Li3YBi2 [P-3m1, #164] by r2SCAN meta-GGA => volume 23 Å³/atom